{"formula": "hexagonal MoBeN2", "sg": "P6_3mc", "xc": "r2SCAN", "bulk modulus [GPa]": 291}
{"formula": "tetragonal In2Cd6TlLi3Te4Se8", "sg": "P-4", "xc": "r2SCAN+rVV10", "net magnetic moment [μB/atom]": 0.00}